First-principles data

Task: estimate the WC result for the (11-20) surface of Sr2TeBr2 [P-3m1] (4.7 Å film).
Answer: E_vac − E_VBM 5.52 eV

Task: estimate the WC result for Ti₄C₂SnPb [P2/m].
Answer: density of electronic states g(E) within roughly 0.4 eV on either side of the Fermi level 0.632 states/eV per atom

Q: What does r²SCAN+SOC give for Cd substituting for Mg (next to 4 Ir and 10 Mg) in Mg6Ir2Ag [P-3m1] (1 in 24)?
A: The density of electronic states g(E) within roughly 0.4 eV on either side of the Fermi level is 0.371 states/eV per atom.

Q: What does LDA give for the (010) surface of Zr3MoRu2Si3 [Amm2] (17.7 Å film)?
A: The vacuum work function is 4.18 eV.

Q: What does PBEsol give for Pt₈Hf(100) [I4/mmm] (8.4 Å thick) (remark: doubtful)?
A: The density of electronic states g(E) within roughly 0.2 eV on either side of the Fermi level is 1.214 states/eV per atom.

Q: What does HISS give for Zr₃Hf₂YN₆(100) [C2/m] (20.6 Å thick)?
A: The calculated electronic band gap is 0.00 eV.

Task: estimate the PBEsol result for vanadium monoboride(110) [I4₁/amd] (6.3 Å thick).
Answer: density of electronic states g(E) within roughly 0.2 eV on either side of the Fermi level 0.561 states/eV per atom

Q: What does r²SCAN-L give for substitutional Se on the Te site (SeTe) (site 6 of 7) in Hg₆CdTe₇ [Cm] (1 of 21 replaced) (remark: doubtful: it includes the strain energy of another functional's geometry)?
A: The energy of substitution is -0.06 eV.

Task: estimate the HSE06 result for a neutral In vacancy in HgIn2S4 [I41/amd] (28-atom cell, from the pure elements) (remark: doubtful: it includes the strain energy of another functional's geometry).
Answer: E_form 6.55 eV

Q: What does HSE06 give for substitutional In on the Mg site (InMg) in GaMg₂SbN₄ [Pmn2₁] (1 of 8 replaced)?
A: The calculated largest gap near EF is 2.165 eV and the calculated gap between the highest occupied and lowest unoccupied levels is 0.000 eV.

Task: estimate the PBEsol result for NiPt₃(112̄0) [R3̄m] (6.8 Å thick).
Answer: net magnetization 0.36 Bohr magnetons per atom

Q: What does r2SCAN give for substitutional As on the S site (AsS) in Ag₃CrS₄ [I4̄2m] (1 of 16 replaced)?
A: The density of electronic states g(E) within roughly 0.4 eV on either side of the Fermi level is 0.407 states/eV per atom, the spin polarization near the Fermi level is 46.61 %, the net spin magnetisation per cell is 3.751 μB and the highest spin magnetic moment among all atomic sites is 1.765 μB.